DFT (r2SCAN) predicts that ZnAl2GeN4 (I-42m) has a density of 4.74 g/cm³ and a cohesive energy of 4.94 eV/atom.

DFT (r2SCAN) predicts that K₈Gd₈O₁₃N₃H₃ (R-3m) has a density of 5.50 g/cm³, an energy above competing phases of 34 meV/atom and a cohesive energy of 5.14 eV/atom.

hybrid DFT (HSE06) gives Gd₇HfV₇SiO₃₂ (I222) a density of 5.65 g/cm³ and an energy above competing phases of 29 meV/atom.

DFT (r2SCAN) gives K₂VSeO₅F (P2₁/c) a density of 2.87 g/cm³, an energy above competing phases of 47 meV/atom and a cohesive energy of 4.47 eV/atom.

DFT (r2SCAN) predicts that Li13Zn4N7 (R-3m) has a density of 3.09 g/cm³, an energy above competing phases of 9 meV/atom and a cohesive energy of 2.96 eV/atom.

DFT (r2SCAN) predicts that Ba₁₆TiOsW₆O₄₀ (Cm) has a density of 7.06 g/cm³, an energy above competing phases of 14 meV/atom and a cohesive energy of 6.09 eV/atom.

r2SCAN+rVV10 predicts that CsCr₆Ge₅Te₁₈ (P-3m1) has a density of 5.14 g/cm³, an energy above competing phases of 57 meV/atom, a cohesive energy of 3.27 eV/atom and a states at Fermi level of 0.22 per eV per atom.

r2SCAN+rVV10 gives TlGaCl6 (P-1) a density of 3.92 g/cm³, an energy above competing phases of 26 meV/atom and a cohesive energy of 2.78 eV/atom.